Simulation summary

1. NiLa2SrTe5 (space group P4/nmm, tetragonal): r2SCAN net magnetization 0.0 μB/atom
2. RuSF2 (space group P2_1, monoclinic): r2SCAN+rVV10 (remark: the magnetic order is undecided) net magnetization 0.2 μB/atom
3. Pd13Co2Zr5 (space group P4/m, tetragonal): r2SCAN net magnetization 0.0 μB/atom
4. ZrTi2N4 (space group Cmcm): r2SCAN net magnetization 0.0 μB/atom
5. Ti9Li8C79 (space group Cmmm, orthorhombic): r2SCAN net magnetization 0.0 μB/atom
6. Ti3CeBa2H3O6 (space group P6_3/mmc, hexagonal): r2SCAN net magnetization 0.0 μB/atom
7. copper metaborate (space group P-1, triclinic): r2SCAN+U net magnetization 0.0 μB/atom
8. AlHTe (space group P2_12_12_1, orthorhombic): r2SCAN+rVV10 net magnetization 0.0 μB/atom
9. Th2ScN3Se (space group R3m, rhombohedral): r2SCAN net magnetization 0.0 μB/atom
10. SnIrO4 (space group P2/c): r2SCAN+rVV10 net magnetization 0.0 μB/atom
11. In3CuSi2 (space group C2/m, monoclinic): r2SCAN net magnetization 0.0 μB/atom
12. RuCu2O5 (space group P2/m, monoclinic): r2SCAN (remark: the magnetic order is undecided) net magnetization 0.1 μB/atom
13. HfTe (space group I41md): r2SCAN net magnetization 0.0 μB/atom
14. WZnLuLiO6 (space group P2_1, monoclinic): r2SCANh net magnetization 0.0 μB/atom
15. GaTiCo2 (space group I4/mmm, tetragonal): r2SCAN net magnetization 0.0 μB/atom; vs measured: GaTiCo2 (L2_1, Fm-3m): saturation moment per atom = 0.205 μB
16. Ru3Sr5 (space group P321, trigonal): r2SCAN (remark: the magnetic order is undecided) net magnetization 0.0 μB/atom
17. TiW3N4 (space group C2): r2SCAN net magnetization 0.0 μB/atom
18. NiY2SiO6 (space group C2/m, monoclinic): r2SCAN+U net magnetization 0.0 μB/atom
19. Pd3AgAuZn4Al (space group P4mm): r2SCAN+rVV10 net magnetization 0.0 μB/atom
20. ZnGeF4 (space group P2_1, monoclinic): r2SCAN net magnetization 0.0 μB/atom
21. Ta2RuAu (space group P4/nmm): r2SCAN net magnetization 0.0 μB/atom
22. Mo5O14F2 (space group Cm): r2SCAN+rVV10 net magnetization 0.0 μB/atom
23. Mn3TaTi2Ge3 (space group Amm2, orthorhombic): r2SCAN net magnetization 0.9 μB/atom
24. VAl2O4 (space group Pbcm, orthorhombic): r2SCAN+U net magnetization 0.0 μB/atom
25. SnAl2Mn (space group P-1, triclinic): r2SCAN net magnetization 0.0 μB/atom
26. Co2Fe2ZrSi2 (space group Pnnm, orthorhombic): r2SCAN net magnetization 1.1 μB/atom
27. La2NbO4 (space group Ama2): r2SCAN+rVV10 net magnetization 0.0 μB/atom
28. LiK3Ge4 (space group Pnma, orthorhombic): r2SCAN net magnetization 0.0 μB/atom
29. Co2Ni2SeS7 (space group P1, triclinic): r2SCAN net magnetization 0.2 μB/atom
30. Sc2Ge2Te5 (space group C2/m, monoclinic): r2SCAN+rVV10 net magnetization 0.0 μB/atom
31. V6Si2AsSe6 (space group P1, triclinic): r2SCAN net magnetization 0.1 μB/atom
32. InGaO2 (space group I4/mmm): r2SCAN net magnetization 0.0 μB/atom